Relaxed structures from a DFT study of interstitial O near the interface of HfO2/SiO2 on Si0.75Ge0.25(001) strained to Si

They can include metastable forms and reference structures, such as a clean host or a free molecule. Learned potentials proposed many of the starting structures, and made any amorphous part.

A periodic cell (Ge22H4Hf33O131Si100), relaxed in r2SCAN:
290
Lattice="10.8885 0 0 0 10.8885 0 1.0626 -0.3853 38.1647" pbc="T T T"
O 2.833 2.786 0.063
O 8.303 8.148 0.105
Si 4.032 3.894 0.201
Si 9.461 9.289 0.193
Si 1.585 1.768 0.315
Si 1.973 7.073 0.287
Si 4.054 9.403 0.26
Si 7.193 6.998 0.387
Si 7.492 1.807 0.471
Si 9.136 3.58 0.465
Ge 2.814 0.071 1.53
Si 0.219 8.154 1.506
Si 8.491 0.061 1.642
Si 5.669 2.806 1.566
Si 3.047 5.525 1.631
Ge 5.586 8.217 1.618
Ge 8.31 5.408 1.709
Ge 0.054 2.769 1.76
Si 4.28 1.423 2.888
Ge 1.544 4.227 2.982
Si 9.757 6.831 2.969
Si 1.499 9.544 2.963
Ge 7.039 9.593 2.997
Si 6.909 4.112 3.092
Si 4.318 6.841 3.078
Si 9.748 1.311 3.169
Si 5.619 0.115 4.31
Ge 2.915 2.741 4.355
Si 8.336 2.751 4.424
Si 0.179 5.537 4.403
Si 2.906 8.232 4.367
Si 5.622 5.477 4.452
Ge 8.257 8.036 4.46
Si 0.215 10.84 4.475
Si 6.968 1.399 5.743
Si 1.534 6.875 5.726
Si 9.678 9.488 5.732
Si 4.252 9.692 5.695
Si 1.549 1.38 5.785
Si 4.232 4.124 5.759
Si 9.759 4.114 5.767
Si 6.767 6.67 6.113
Ge 8.377 0.038 7.122
Si 5.634 8.503 7.139
Si 2.945 0.101 7.161
Si 0.213 2.751 7.16
Ge 5.613 2.751 7.155
Ge 2.826 5.502 7.157
Si 8.481 5.466 7.195
Ge 11.047 8.175 7.157
O 5.725 5.838 7.276
Si 4.604 6.656 8.235
Si 9.767 1.366 8.51
Ge 1.62 9.533 8.502
Si 4.302 1.394 8.588
Si 1.529 4.115 8.562
Ge 7.029 4.122 8.566
Si 9.752 6.812 8.615
Si 7.035 9.636 8.596
Si 11.065 -0.026 9.919
Si 2.957 2.81 9.911
Ge 3.037 8.117 9.92
Si 8.349 8.184 9.939
Si 5.694 0.074 9.975
Ge 8.378 2.657 9.999
Si 11.103 5.457 9.98
Si 5.634 5.443 10.061
Si 1.574 1.382 11.127
Si 9.719 4.098 11.299
Si 1.61 6.797 11.328
Si 7.005 6.826 11.326
Si 4.401 9.528 11.271
Si 4.308 4.084 11.424
Si 9.703 9.523 11.355
Si 7.02 1.334 11.452
Ge 2.96 0.077 12.519
Ge 11.083 2.643 12.573
Si 2.98 5.52 12.747
Ge 8.355 5.454 12.731
Si 11.114 8.166 12.69
Si 8.352 -0.05 12.835
Si 5.676 2.712 12.819
Ge 5.704 8.195 12.786
Ge 1.572 4.057 13.924
Si 1.652 9.578 13.893
Si 4.295 1.295 14.096
Si 9.784 1.305 14.083
Si 9.767 6.834 14.101
Si 6.994 4.092 14.199
Si 4.25 6.905 14.207
Ge 7.051 9.513 14.396
Si 0.553 0.159 15.329
Si 2.649 2.478 15.26
Si 10.931 5.195 15.273
Si 8.725 2.952 15.354
Si 3.264 8.752 15.381
Si 5.064 10.401 15.441
Si 5.85 5.752 15.48
Si 8.269 7.815 15.655
O 1.575 1.357 15.778
O 9.827 4.085 15.835
O 7.083 6.73 15.923
H 0.814 5.805 16.376
O 3.09 3.274 16.604
O 8.192 2.167 16.686
O 11.193 10.217 16.727
H 5.288 -0.047 16.849
O 2.477 8.625 16.848
O 5.107 5.411 16.891
O 8.919 8.06 17.146
Si 1.28 9.339 17.706
O 6.495 3.559 18.039
Si 2.608 3.357 18.146
Si 7.866 2.706 18.179
O 10.042 5.885 18.178
O 1.082 3.952 18.251
Si 5.322 4.645 18.29
Si 9.797 7.474 18.386
O 11.23 8.225 18.41
O 9.239 3.443 18.675
O 2.698 1.88 18.768
O 3.841 4.199 18.814
Si 10.516 4.466 18.828
O 1.966 10.248 18.855
O 7.429 1.502 19.141
O 5.955 5.569 19.46
Si 2.07 0.738 19.705
O 9.004 7.716 19.807
O 0.568 1.264 20.059
O 6.664 10.061 20.148
Si 7.527 0.537 20.421
O 10.741 4.718 20.398
O 9.126 0.253 20.593
Si 6.389 5.18 20.974
O 2.927 0.548 21.054
Si 10.386 1.023 21.221
O 7.833 4.521 21.241
Si 9.196 7.979 21.399
Hf 5.996 8.791 21.482
O 5.284 4.147 21.599
O 6.386 6.653 21.676
O 10.367 8.945 21.746
O 7.077 1.197 21.816
O 3.248 5.743 21.824
Hf 9.716 4.452 21.999
O 4.144 8.217 22.036
O 10.026 2.406 22.065
O 7.857 8.563 22.224
O 2.852 3.125 22.328
O 9.323 6.57 22.252
O 1.545 7.684 22.311
Si 3.886 4.352 22.353
O 11.034 0.268 22.503
Si 3.01 7.172 22.529
O 5.385 10.268 22.742
Hf 3.148 1.02 22.963
O 11.29 4.804 23.31
Hf 0.69 9.221 23.288
Hf 7.58 6.628 23.501
O 2.58 9.938 23.456
Hf 6.575 0.837 23.704
O 4.903 1.951 23.749
O 1.584 1.801 23.896
O 3.835 4.589 24.01
O 6.466 4.999 23.977
Hf 10.429 1.526 24.125
O 8.856 4.852 24.114
O 8.404 1.97 24.169
O 3.344 7.196 24.204
O 5.875 7.608 24.199
Hf 1.842 3.816 24.336
Hf 4.433 9.182 24.29
O 11.459 7.815 24.821
Hf 10.426 6.021 24.897
O 10.629 10.586 24.895
O 8.728 7.444 24.951
Hf 5.034 5.913 25.142
O 6.213 10.135 25.056
O 3.71 0.329 25.213
Hf 7.497 3.595 25.171
O 10.994 3.063 25.418
O 1.376 5.468 25.629
O 6.577 1.659 25.711
Hf 4.538 2.19 25.885
O 2.712 2.998 26.06
O 5.583 4.002 26.086
Hf 2.151 7.305 26.171
O 3.71 8.762 26.191
O 6.694 6.261 26.477
O 3.755 6.013 26.665
O 8.593 9.759 26.683
O 9.785 5.983 26.77
Hf 6.809 -0.257 26.922
Hf 8.291 7.576 26.945
O 1.446 0.763 27.003
O 1.273 9.107 27.026
Hf 10.512 10.406 26.95
O 7.991 3.747 27.061
Hf 3.01 10.463 27.062
O 9.914 1.44 27.187
Hf 0.93 2.702 27.317
O 4.684 0.874 27.509
O 6.485 8.8 27.714
Hf 6.502 4.904 28.047
O 1.94 6.892 28.229
O 9.966 7.936 28.177
O 7.259 1.12 28.352
O 10.382 3.901 28.358
Hf 8.868 2.483 28.533
O 2.232 3.778 28.476
O 4.896 3.654 28.601
Hf 3.371 5.457 28.649
O 8.015 6.162 28.703
Hf 9.947 5.842 28.909
O 5.216 6.373 29.004
O 2.76 9.712 29.022
O 10.61 10.323 29.031
Hf 0.826 8.5 29.135
Hf 5.588 1.869 29.359
O 0.913 1.855 29.498
Hf 5.752 8.314 29.543
O 7.289 3.46 29.554
O 5.4 10.472 29.814
O 3.718 1.497 30.048
O 11.061 6.925 30.269
O 9.269 1.874 30.428
Hf 2.343 2.957 30.356
O 2.896 5.099 30.535
O 7.37 8.189 30.517
Hf 10.888 0.479 30.74
Hf 3.598 10.353 30.674
O 9.524 4.662 30.883
O 4.387 8.458 31.04
O 0.906 9.352 31.042
O 5.835 2.499 31.386
Hf 7.915 3.237 31.546
O 1.934 0.848 31.751
O 1.036 3.68 31.802
Si 10.559 4.497 32.104
Si 7.695 8.393 32.086
O 3.482 3.366 32.225
O 7.054 4.924 32.21
Hf 11.148 7.861 32.297
O 9.863 0.084 32.427
O 2.375 7.202 32.411
O 9.155 7.832 32.353
O 7.444 9.942 32.451
Hf 2.496 5.174 32.611
Si 4.817 2.591 32.661
O 7.786 1.696 32.772
O 11.216 5.804 32.775
O 3.197 9.827 32.85
O 6.48 7.583 32.901
O 4.25 1.104 33.029
Si 8.387 0.236 33.066
Si 2.735 0.466 33.14
O 4.705 5.933 33.086
Hf 4.037 7.941 33.112
O 9.729 3.582 33.198
Si 6.355 5.928 33.231
O 5.429 3.313 33.989
O 11.178 8.724 34.081
O 1.908 0.772 34.455
O 2.419 5.182 34.572
O 7.169 5.827 34.641
O 8.233 0.053 34.688
Si 9.955 3.428 34.861
O 3.396 7.595 34.966
O 11.486 2.88 35.185
O 8.766 2.495 35.398
O 9.617 4.907 35.405
O 9.239 7.465 35.379
O 3.468 2.54 35.46
Si 5.094 2.799 35.517
Si 10.736 8.138 35.511
Si 1.935 1.962 35.568
Si 8.469 6.056 35.6
Si 2.414 6.436 35.591
Si 7.783 1.229 35.7
O 6.172 1.567 35.663
O 11.796 6.97 35.863
O 5.418 3.809 36.756
O 10.799 9.214 36.758
O 1.838 1.281 37.034
O 2.815 5.864 37.061
O 7.85 5.986 37.098
O 8.117 0.753 37.197
H 5.751 9.591 37.208
H 10.71 3.614 37.311
O 4.003 7.913 37.962

A periodic cell (Ge22H4Hf33O131Si100, charge +1, net moment 1 μB), relaxed in r2SCAN:
290
Lattice="10.8885 0 0 0 10.8885 0 1.0626 -0.3853 38.1647" pbc="T T T"
O 2.854 2.76 0.104
Si 4.073 3.844 0.206
Si 2.08 7.058 0.238
O 8.352 8.101 0.152
Si 9.503 9.25 0.179
Si 1.611 1.733 0.315
Si 4.132 9.39 0.273
Si 7.526 1.751 0.446
Si 9.168 3.524 0.449
Si 7.233 6.954 0.388
Si 0.329 8.135 1.431
Ge 2.848 0.034 1.543
Si 8.528 0.018 1.635
Si 5.703 2.72 1.568
Si 3.105 5.502 1.63
Ge 5.627 8.165 1.639
Ge 8.343 5.344 1.702
Ge 0.081 2.73 1.769
Si 9.927 6.741 2.837
Si 4.327 1.346 2.929
Ge 1.598 4.188 2.97
Si 1.536 9.503 2.967
Ge 7.052 9.574 2.985
Si 6.945 4.024 3.079
Si 4.362 6.802 3.113
Si 9.779 1.261 3.167
Ge 8.553 8.091 4.221
Si 5.627 0.012 4.403
Ge 2.959 2.718 4.364
Si 8.359 2.676 4.421
Si 5.677 5.392 4.446
Si 0.236 5.479 4.415
Si 2.923 8.194 4.387
Si 0.26 10.819 4.481
Si 7.298 6.61 5.584
Si 1.561 6.849 5.749
Si 1.569 1.381 5.799
Si 6.972 1.364 5.763
Si 9.787 4.037 5.751
Si 4.27 4.108 5.786
Si 9.725 9.489 5.764
Si 4.189 9.63 5.803
O 6.575 7.734 6.493
Ge 8.323 -0.021 7.157
Si 2.903 0.103 7.209
Si 0.215 2.721 7.175
Ge 5.607 2.72 7.166
Si 8.491 5.382 7.155
Ge 2.904 5.492 7.173
Ge 11.064 8.148 7.182
Si 5.443 8.45 7.401
Si 9.7 1.378 8.526
Ge 6.98 4.15 8.537
Si 4.255 1.421 8.619
Si 1.514 4.136 8.558
Si 9.682 6.824 8.59
Si 4.229 6.858 8.618
Ge 1.524 9.593 8.564
Si 6.94 9.68 8.705
Si 10.992 0.027 9.942
Si 2.911 2.839 9.933
Ge 8.326 2.725 9.972
Si 5.609 5.506 9.964
Si 11.057 5.488 9.964
Ge 2.89 8.215 10.028
Si 8.308 8.214 9.958
Si 5.638 0.148 10.051
Si 1.519 1.423 11.15
Si 9.673 4.143 11.297
Si 6.953 6.861 11.316
Si 4.333 9.599 11.33
Si 4.281 4.155 11.382
Si 1.497 6.839 11.375
Si 9.647 9.567 11.375
Si 6.972 1.429 11.478
Ge 2.91 0.14 12.557
Ge 11.025 2.686 12.578
Ge 8.3 5.498 12.729
Si 2.939 5.57 12.731
Si 11.038 8.212 12.729
Si 8.298 0.008 12.833
Si 5.622 2.798 12.829
Ge 5.652 8.222 12.789
Ge 1.53 4.103 13.909
Si 1.598 9.623 13.91
Si 9.737 1.344 14.092
Si 4.25 1.364 14.111
Si 9.699 6.871 14.118
Si 6.953 4.15 14.217
Si 4.197 6.942 14.213
Ge 7 9.559 14.386
Si 0.507 0.201 15.348
Si 2.601 2.533 15.271
Si 10.892 5.239 15.273
Si 8.682 2.99 15.362
Si 3.215 8.796 15.386
Si 5.016 10.451 15.439
Si 5.797 5.798 15.5
Si 8.217 7.864 15.673
O 1.527 1.407 15.77
O 9.796 4.118 15.822
O 7.006 6.808 15.929
H 0.783 5.85 16.368
O 3.036 3.339 16.602
O 8.149 2.201 16.684
O 11.153 10.262 16.742
H 5.259 -0.009 16.846
O 2.431 8.658 16.844
O 5.064 5.44 16.904
O 8.878 8.1 17.152
Si 1.241 9.374 17.718
O 6.444 3.571 18.033
Si 7.824 2.732 18.186
Si 2.565 3.395 18.154
O 1.038 3.984 18.245
O 10.004 5.917 18.163
Si 5.285 4.668 18.305
Si 9.759 7.503 18.394
O 11.191 8.256 18.408
O 2.665 1.907 18.747
O 9.196 3.48 18.664
O 3.8 4.231 18.823
Si 10.474 4.5 18.829
O 1.946 10.275 18.854
O 7.401 1.52 19.139
O 5.937 5.587 19.462
Si 2.054 0.768 19.703
O 8.969 7.735 19.811
O 11.441 1.29 20.057
O 6.652 10.072 20.14
Si 7.512 0.549 20.418
O 10.708 4.752 20.392
O 9.112 0.271 20.575
O 2.923 0.573 21.041
Si 6.379 5.193 20.977
Si 10.369 1.037 21.217
O 7.822 4.529 21.231
Si 9.179 7.994 21.405
Hf 5.987 8.804 21.481
O 5.275 4.156 21.593
O 6.381 6.666 21.677
O 10.359 8.952 21.733
O 7.067 1.206 21.814
O 3.24 5.751 21.817
Hf 9.7 4.462 22.005
O 4.138 8.224 22.036
O 10.012 2.42 22.061
O 7.845 8.583 22.232
O 2.845 3.133 22.324
Si 3.878 4.36 22.349
O 9.307 6.583 22.252
O 1.538 7.693 22.302
O 11.015 0.276 22.494
Si 3.001 7.179 22.525
O 5.369 10.281 22.737
Hf 3.146 1.027 22.957
O 11.284 4.811 23.304
Hf 0.681 9.228 23.28
O 2.57 9.949 23.446
Hf 7.569 6.639 23.507
Hf 6.568 0.842 23.703
O 4.897 1.958 23.75
O 1.578 1.803 23.887
O 3.828 4.597 24.006
O 6.46 5.003 23.972
Hf 10.422 1.529 24.12
O 8.85 4.857 24.109
O 8.397 1.975 24.166
O 3.334 7.201 24.2
O 5.866 7.612 24.203
Hf 1.836 3.818 24.328
Hf 4.423 9.187 24.286
O 11.454 7.818 24.813
Hf 10.423 6.024 24.892
O 10.626 10.589 24.889
O 8.727 7.448 24.952
O 6.212 10.135 25.048
Hf 5.028 5.914 25.138
O 3.708 0.326 25.21
Hf 7.492 3.598 25.167
O 10.99 3.066 25.413
O 1.372 5.47 25.624
O 6.573 1.658 25.71
Hf 4.535 2.19 25.885
O 2.708 2.999 26.052
O 5.578 4.002 26.082
Hf 2.146 7.306 26.161
O 3.707 8.761 26.187
O 6.696 6.253 26.473
O 3.75 6.012 26.661
O 8.594 9.755 26.681
O 9.783 5.978 26.766
Hf 6.808 -0.265 26.914
Hf 8.289 7.572 26.944
Hf 10.512 10.405 26.94
O 1.446 0.761 27
O 1.27 9.103 27.022
O 7.989 3.739 27.059
Hf 3.01 10.46 27.058
O 9.917 1.438 27.18
Hf 0.93 2.7 27.306
O 4.683 0.868 27.508
O 6.49 8.789 27.706
Hf 6.501 4.896 28.042
O 1.933 6.884 28.224
O 9.963 7.925 28.18
O 7.261 1.11 28.347
O 10.382 3.893 28.357
Hf 8.869 2.475 28.525
O 2.234 3.771 28.471
O 4.898 3.638 28.597
Hf 3.367 5.454 28.638
O 8.014 6.149 28.703
Hf 9.946 5.834 28.902
O 5.214 6.362 28.997
O 2.76 9.7 29.015
O 10.612 10.316 29.025
Hf 0.825 8.492 29.126
Hf 5.593 1.858 29.351
O 0.92 1.846 29.499
Hf 5.762 8.299 29.534
O 7.29 3.447 29.554
O 5.403 10.452 29.803
O 3.726 1.481 30.052
Hf 2.355 2.944 30.347
O 11.061 6.916 30.27
O 9.27 1.86 30.424
O 2.905 5.088 30.53
O 7.378 8.168 30.514
Hf 10.895 0.469 30.731
Hf 3.601 10.335 30.663
O 9.529 4.642 30.892
O 4.396 8.439 31.034
O 0.917 9.34 31.036
O 5.849 2.477 31.388
Hf 7.923 3.218 31.537
O 1.943 0.835 31.755
O 1.052 3.667 31.799
Si 10.572 4.479 32.105
Si 7.704 8.382 32.08
O 3.498 3.355 32.224
O 7.071 4.904 32.221
Hf 11.157 7.842 32.278
O 9.876 0.065 32.422
O 2.387 7.187 32.404
O 9.165 7.828 32.362
O 7.448 9.933 32.437
Hf 2.506 5.16 32.595
Si 4.829 2.574 32.659
O 7.804 1.686 32.786
O 11.226 5.789 32.775
O 3.213 9.812 32.846
O 6.495 7.569 32.904
O 4.26 1.095 33.046
Si 8.399 0.219 33.051
Si 2.748 0.449 33.136
O 4.721 5.917 33.089
Hf 4.052 7.926 33.091
O 9.758 3.557 33.209
Si 6.369 5.915 33.23
O 5.444 3.291 33.994
O 11.21 8.684 34.082
O 1.93 0.748 34.463
O 2.428 5.159 34.564
O 7.183 5.812 34.648
O 8.254 0.018 34.676
Si 9.98 3.398 34.861
O 3.411 7.584 34.958
O 11.511 2.856 35.209
O 8.802 2.459 35.416
O 9.632 4.871 35.424
O 9.268 7.432 35.397
O 3.494 2.513 35.492
Si 5.121 2.765 35.513
Si 10.767 8.1 35.505
Si 1.96 1.935 35.571
Si 8.489 6.026 35.596
Si 2.444 6.416 35.571
Si 7.811 1.193 35.684
O 6.2 1.535 35.668
O 11.831 6.947 35.902
O 5.455 3.76 36.773
O 10.81 9.186 36.754
O 1.865 1.248 37.044
O 2.89 5.839 37.036
O 7.872 5.963 37.106
O 8.142 0.699 37.185
H 10.764 3.581 37.315
H 5.869 9.62 37.266
O 4.132 7.88 37.921

A periodic cell (Ge22H4Hf33O131Si100), relaxed in r2SCAN:
290
Lattice="10.8885 0 0 0 10.8885 0 1.0626 -0.3853 38.1647" pbc="T T T"
O 2.85 2.759 0.082
O 8.348 8.099 0.129
Si 4.07 3.841 0.219
Si 9.5 9.248 0.193
Si 1.61 1.73 0.328
Si 2.074 7.058 0.257
Si 4.122 9.388 0.284
Si 7.228 6.956 0.399
Si 7.521 1.751 0.464
Si 9.16 3.523 0.464
Si 0.32 8.132 1.437
Ge 2.843 0.034 1.544
Si 8.524 0.014 1.639
Si 5.694 2.717 1.573
Si 3.103 5.499 1.632
Ge 5.62 8.165 1.637
Ge 8.336 5.35 1.704
Ge 0.08 2.728 1.767
Si 4.323 1.342 2.942
Si 9.921 6.74 2.853
Ge 1.596 4.184 2.982
Si 1.533 9.501 2.973
Ge 7.048 9.569 2.994
Si 6.942 4.024 3.082
Si 4.361 6.8 3.117
Si 9.778 1.26 3.17
Ge 8.545 8.093 4.221
Si 5.626 0.01 4.4
Ge 2.956 2.715 4.36
Si 8.356 2.675 4.419
Si 5.673 5.392 4.449
Si 0.238 5.48 4.413
Si 2.92 8.19 4.386
Si 0.256 10.817 4.483
Si 7.298 6.607 5.586
Si 1.57 1.377 5.803
Si 6.971 1.363 5.767
Si 9.787 4.036 5.752
Si 4.267 4.104 5.791
Si 1.561 6.849 5.757
Si 9.721 9.487 5.772
Si 4.192 9.624 5.803
O 6.576 7.726 6.502
Ge 8.322 -0.02 7.151
Si 2.905 0.098 7.207
Si 0.214 2.718 7.172
Ge 5.604 2.718 7.158
Si 8.49 5.38 7.154
Ge 2.904 5.493 7.167
Ge 11.062 8.147 7.176
Si 5.441 8.447 7.403
Si 9.698 1.377 8.529
Ge 6.977 4.147 8.537
Si 4.257 1.42 8.619
Si 1.513 4.137 8.556
Si 9.682 6.823 8.591
Si 4.226 6.856 8.622
Ge 1.523 9.59 8.566
Si 6.94 9.68 8.703
Si 10.993 0.027 9.933
Si 2.91 2.839 9.925
Si 5.638 0.148 10.047
Ge 8.325 2.727 9.96
Si 5.609 5.505 9.955
Si 11.056 5.487 9.959
Ge 2.888 8.216 10.022
Si 8.307 8.214 9.953
Si 1.52 1.422 11.148
Si 9.673 4.139 11.295
Si 6.953 6.858 11.313
Si 4.333 9.599 11.33
Si 4.282 4.154 11.377
Si 1.499 6.837 11.373
Si 9.649 9.566 11.371
Si 6.975 1.428 11.473
Ge 2.913 0.139 12.544
Ge 11.025 2.686 12.563
Ge 8.302 5.498 12.713
Si 2.941 5.567 12.725
Si 11.04 8.212 12.722
Si 8.3 0.009 12.826
Si 5.622 2.796 12.82
Ge 5.651 8.22 12.777
Ge 1.532 4.097 13.905
Si 1.6 9.626 13.907
Si 9.739 1.347 14.09
Si 4.251 1.362 14.105
Si 9.698 6.871 14.113
Si 6.955 4.151 14.208
Si 4.2 6.939 14.211
Ge 7.001 9.557 14.379
Si 0.509 0.205 15.336
Si 2.605 2.528 15.258
Si 8.682 2.995 15.346
Si 10.889 5.237 15.257
Si 3.22 8.794 15.373
Si 5.016 10.445 15.428
Si 5.802 5.798 15.485
Si 8.214 7.865 15.659
O 1.532 1.405 15.779
O 9.794 4.121 15.829
O 7.006 6.807 15.939
H 0.776 5.847 16.358
O 3.044 3.332 16.599
O 8.148 2.21 16.679
O 11.154 10.269 16.741
H 5.251 -0.014 16.837
O 2.435 8.66 16.842
O 5.075 5.429 16.898
O 8.876 8.099 17.148
Si 1.243 9.376 17.704
Si 2.571 3.394 18.143
O 6.446 3.563 18.064
Si 7.831 2.73 18.178
O 1.043 3.982 18.248
O 10.008 5.919 18.173
Si 5.286 4.667 18.298
Si 9.761 7.508 18.382
O 11.192 8.262 18.407
O 9.2 3.478 18.671
O 2.67 1.911 18.755
O 3.801 4.232 18.823
Si 10.479 4.499 18.821
O 1.944 10.272 18.855
O 7.425 1.51 19.134
O 5.93 5.591 19.464
Si 2.054 0.766 19.696
O 8.975 7.739 19.81
O 11.442 1.289 20.06
O 6.656 10.072 20.145
Si 7.518 0.549 20.416
O 10.712 4.745 20.391
O 9.115 0.262 20.594
O 2.919 0.572 21.041
Si 6.377 5.191 20.972
Si 10.375 1.035 21.22
O 7.821 4.531 21.238
Si 9.181 7.991 21.401
Hf 5.99 8.799 21.475
O 5.276 4.154 21.597
O 6.378 6.662 21.68
O 10.356 8.951 21.749
O 7.066 1.209 21.811
O 3.241 5.751 21.821
Hf 9.703 4.461 21.997
O 4.141 8.224 22.045
O 10.016 2.416 22.067
O 7.844 8.576 22.231
O 2.844 3.134 22.328
O 9.31 6.58 22.253
O 1.54 7.692 22.308
Si 3.879 4.36 22.35
O 11.026 0.276 22.498
Si 3.003 7.178 22.529
O 5.377 10.275 22.737
Hf 3.144 1.026 22.952
O 11.284 4.808 23.307
Hf 0.684 9.228 23.285
O 2.574 9.948 23.45
Hf 7.571 6.633 23.504
Hf 6.57 0.841 23.698
O 4.897 1.954 23.748
O 1.581 1.803 23.892
O 3.83 4.595 24.007
O 6.461 4.999 23.975
Hf 10.426 1.53 24.122
O 8.851 4.856 24.114
O 8.399 1.972 24.168
O 3.335 7.199 24.204
O 5.869 7.607 24.208
Hf 1.838 3.818 24.331
Hf 4.428 9.185 24.286
O 11.456 7.818 24.818
Hf 10.423 6.023 24.893
O 10.628 10.588 24.892
O 8.726 7.445 24.953
O 6.216 10.134 25.048
Hf 5.031 5.911 25.141
O 3.713 0.323 25.215
Hf 7.494 3.597 25.169
O 10.993 3.064 25.417
O 1.373 5.469 25.626
O 6.574 1.657 25.709
Hf 4.537 2.186 25.885
O 2.711 2.998 26.055
O 5.58 3.999 26.085
Hf 2.149 7.304 26.165
O 3.71 8.759 26.189
O 6.698 6.251 26.477
O 3.753 6.01 26.664
O 8.597 9.754 26.683
O 9.786 5.978 26.768
Hf 6.81 -0.264 26.914
Hf 8.292 7.57 26.945
Hf 10.515 10.403 26.945
O 1.45 0.759 27.001
O 1.274 9.102 27.025
O 7.991 3.738 27.061
Hf 3.014 10.458 27.062
O 9.92 1.436 27.184
Hf 0.934 2.698 27.312
O 4.687 0.867 27.51
O 6.489 8.792 27.708
Hf 6.505 4.895 28.046
O 1.94 6.886 28.228
O 9.966 7.926 28.181
O 7.265 1.112 28.347
O 10.386 3.894 28.357
Hf 8.873 2.475 28.53
O 2.237 3.772 28.473
O 4.902 3.64 28.601
Hf 3.371 5.453 28.645
O 8.017 6.15 28.705
Hf 9.949 5.834 28.907
O 5.219 6.364 28.999
O 2.764 9.702 29.021
O 10.615 10.316 29.028
Hf 0.828 8.492 29.133
Hf 5.597 1.859 29.358
O 0.924 1.847 29.498
Hf 5.762 8.302 29.539
O 7.295 3.448 29.556
O 5.409 10.458 29.81
O 3.728 1.483 30.049
O 11.065 6.914 30.268
O 9.277 1.861 30.425
Hf 2.357 2.946 30.352
O 2.908 5.086 30.533
O 7.379 8.168 30.515
Hf 10.899 0.469 30.736
Hf 3.607 10.339 30.671
O 9.533 4.644 30.89
O 4.398 8.443 31.034
O 0.915 9.339 31.04
O 5.848 2.482 31.389
Hf 7.926 3.221 31.545
O 1.944 0.834 31.754
O 1.052 3.666 31.8
Si 10.572 4.479 32.108
Si 7.706 8.378 32.083
O 3.499 3.354 32.226
O 7.071 4.906 32.219
Hf 11.161 7.843 32.292
O 9.877 0.066 32.422
O 2.39 7.186 32.404
O 9.168 7.823 32.355
O 7.454 9.93 32.439
Hf 2.509 5.159 32.607
Si 4.83 2.575 32.665
O 7.802 1.68 32.776
O 11.229 5.788 32.776
O 3.21 9.811 32.845
O 6.496 7.567 32.904
O 4.261 1.089 33.032
Si 8.401 0.217 33.058
Si 2.748 0.449 33.139
O 4.722 5.917 33.089
Hf 4.052 7.925 33.103
O 9.754 3.558 33.206
Si 6.371 5.913 33.236
O 5.445 3.289 33.998
O 11.203 8.689 34.085
O 1.928 0.748 34.461
O 2.433 5.162 34.567
O 7.185 5.811 34.648
O 8.253 0.02 34.678
Si 9.979 3.398 34.867
O 3.409 7.583 34.956
O 11.51 2.853 35.198
O 8.793 2.459 35.403
O 9.631 4.874 35.416
O 9.264 7.432 35.387
O 3.492 2.511 35.475
Si 5.119 2.764 35.524
Si 10.761 8.104 35.515
Si 1.959 1.932 35.579
Si 8.488 6.027 35.607
Si 2.443 6.416 35.585
Si 7.809 1.192 35.696
O 6.198 1.53 35.66
O 11.826 6.944 35.885
O 5.456 3.758 36.775
O 10.812 9.185 36.758
O 1.866 1.244 37.044
O 2.884 5.842 37.044
O 7.87 5.962 37.108
O 8.146 0.705 37.189
H 10.737 3.564 37.315
H 5.857 9.615 37.273
O 4.12 7.88 37.917
